Simulation summary

rhombohedral antimony, Ta_Sb, 1 in every 54 substituted; DFT (PBEsol); density of states within about 0.4 eV of the Fermi energy: 0.335 states/eV per atom
In3SbTe2 (IST) (P-3m1), P_Te, 1 in every 8 substituted; DFT (PBEsol); density of states within about 0.4 eV of the Fermi energy: 0.353 states/eV per atom
NbZr5B4C (C2/m); DFT (r2SCAN); density of states within about 0.4 eV of the Fermi energy: 0.391 states/eV per atom; enthalpy of mixing ΔH_mix from the C2/m end members Zr5NbC5 and Zr5NbB5: 0.569 meV per atom
AlPdLu (P31m); DFT (r2SCAN); density of states within about 0.4 eV of the Fermi energy: 0.581 states/eV per atom